crystal, space group, case, functional, remark, result
wurtzite GaN, P63mc, "As on N's site next to interstitial Be, charge +2, atom: As with 4 Ga at 2.26 to 2.28 Å and 1 Be at 2.90 Å, part of the defect", r2SCAN, -, Bader charge of As (ground state) -0.96 e
CuAu-type GaInAs2, -, "defect pair of a vacancy on the As sublattice and a Be substitutional on Ga, In and Ga in alternate (001) planes (the real alloy is mostly random), charge 0, atom: As with 1 Be at 2.21 Å, 1 Ga at 2.46 Å and 2 In at 2.62 Å, 2.2 Å from the defect", r2SCAN, the vacancy's electrons may be shared out unevenly, Bader charge of As (ground state) -1.06 e; change in the Bader charge of As (from the perfect crystal) -0.37 e